DFT results

| Crystal | Case | Functional | Remark | Average cation Bader charge in cation layer 7 [e] | Average cation Bader charge in cation layer 8 [e] | Average cation Bader charge in cation layer 9 [e] | Average cation Bader charge in cation layer 10 [e] | Average cation Bader charge in cation layer 11 [e] | Average cation Bader charge in cation layer 12 [e] |
|---|---|---|---|---|---|---|---|---|---|
| short-circuited Pt(001)/PbTiO3(001)/Pt(001) capacitor with a tetragonal P4mm film | 17 cation planes thick, ending in PbO, fcc Pt strained to fit the film, abrupt single-domain model, with Sr in place of all the outermost cations at its top interface, polarized toward the top interface, planes counted from the interface that the polarization points away from | r²SCAN+rVV10 | not checked against measurements | 1.43 | 2.31 | 1.43 | 2.31 | 1.43 | 2.31 |